DFT results

transition-state theory on r2SCAN+rVV10 run on clean tungsten (110) surface, reaction [C2H5O]* + HfI4 → I* + [C2H5O]HfI3 at a full inhibitor layer of ethanol (bound by EtOH → C2H5O* + ½ H2; 6.7 per nm²), less one molecule per cell,, 1.48 nm² cell, gas at 10 Pa (remark: not checked against measurements; a lower path may exist; from a constrained structure, not a true saddle; the reference layer relaxed to a lower form; the separated products may be too high; the top may be a constrained point on the way into the layer; with estimated vibrations) finished: log10 of the net rate per site in s⁻¹, ignoring competing reactions (150 °C) = -15.2, log10 of the net rate per site in s⁻¹, ignoring competing reactions (250 °C) = -12.5, log10 of the net rate per site in s⁻¹, ignoring competing reactions (350 °C) = -10.7
transition-state theory on rev-vdW-DF2//r2SCAN+rVV10 run on amorphous SiO2 film surface with an areal OH density of 4.1/nm², reaction [C8H10O2Si]H* + RuO4 → [C8H10O2Si]ORuO2(OH)* at a full inhibitor layer of trimethoxy(phenyl)silane (bound by SiPh(OMe)3 + H* → SiC8H11O2* + CH4O; 2.1 per nm²), less one molecule per cell,, 1.45 nm² cell, gas at 10 Pa (remark: not checked against measurements; a lower path may exist; one patch of a glass that a learned potential made; the reference layer relaxed to a lower form; the slab has a lower form; with estimated vibrations) finished: log10 of the net rate per site in s⁻¹, ignoring competing reactions (150 °C) = -6.0, log10 of the net rate per site in s⁻¹, ignoring competing reactions (250 °C) = -4.8, log10 of the net rate per site in s⁻¹, ignoring competing reactions (350 °C) = -4.0
transition-state theory on HSE06-D3(BJ)//r2SCAN+rVV10 run on (0001) face of beta-Si3N4 carrying 6.0 silicon-hydrogen bonds and 6.0 NH groups per square nanometre, reaction N-H* + SiMe3(NMe2) → N-SiMe3* + HNMe2 (SiMe3(NMe2) = (dimethylamino)trimethylsilane), 1.50 nm² cell, gas at 10 Pa (remark: r2SCAN+rVV10 missed its lab check on sticking probabilities) finished: log10 of the net rate per site in s⁻¹, ignoring competing reactions (150 °C) = -23.4, log10 of the net rate per site in s⁻¹, ignoring competing reactions (250 °C) = -19.9, log10 of the net rate per site in s⁻¹, ignoring competing reactions (350 °C) = -17.5, log10 of the net rate per site in s⁻¹, ignoring competing reactions (450 °C) = -15.7
transition-state theory on r2SCAN+rVV10 run on bare Ru(0001), reaction HfCp(OMe)3 → C8H13HfO3* + H* (by C-H scission; HfCp(OMe)3 = (cyclopentadienyl)trimethoxohafnium) at a full inhibitor layer of acetylacetone (enol) (bound by Hacac → C5H7O2* + ½ H2; 2.5 per nm²), 1.57 nm² cell, gas at 10 Pa (remark: not checked against measurements; assumes that the H is carried off; the inhibitors move aside, over an unknown barrier; with estimated vibrations) finished: log10 of the net rate per site in s⁻¹, ignoring competing reactions (150 °C) = -5.3, log10 of the net rate per site in s⁻¹, ignoring competing reactions (250 °C) = -5.5, log10 of the net rate per site in s⁻¹, ignoring competing reactions (350 °C) = -5.6
transition-state theory on rev-vdW-DF2//r2SCAN+rVV10 run on amorphous HfO2 film surface with an areal OH density of 6.7/nm², reaction O-H* + HfCp2Me2 → O-Hf(C5H5)Me2* + CpH (HfCp2Me2 = bis(cyclopentadienyl)dimethylhafnium) at a full inhibitor layer of (dimethylamino)trimethylsilane (bound by SiMe3(NMe2) + H* → SiC3H9* + C2H7N; 2.5 per nm²), less one molecule per cell,, 1.19 nm² cell, gas at 10 Pa (remark: not checked against measurements; from a constrained structure, not a true saddle; one patch of a glass that a learned potential made; with estimated vibrations) finished: log10 of the net rate per site in s⁻¹, ignoring competing reactions (150 °C) = -21.0, log10 of the net rate per site in s⁻¹, ignoring competing reactions (250 °C) = -17.5, log10 of the net rate per site in s⁻¹, ignoring competing reactions (350 °C) = -15.1
transition-state theory on rev-vdW-DF2//r2SCAN+rVV10 run on amorphous Al2O3 film surface with an areal OH density of 7.2/nm², reaction [C2H3O2]* + WCl5 → Cl* + [C2H3O2]WCl4* at a full inhibitor layer of acetic acid (bound by AcOH + OH* → C2H3O2* + H2O; 5.4 per nm²), less one molecule per cell,, 1.11 nm² cell, gas at 10 Pa (remark: not checked against measurements; from a constrained structure, not a true saddle; one patch of a glass that a learned potential made; the product can fall back, so it assumes a further step that takes 1 s; the reference layer relaxed to a lower form; the slab has a lower form; with estimated vibrations) finished: log10 of the net rate per site in s⁻¹, ignoring competing reactions (250 °C) = -13.2, log10 of the net rate per site in s⁻¹, ignoring competing reactions (400 °C) = -13.5, log10 of the net rate per site in s⁻¹, ignoring competing reactions (550 °C) = -13.6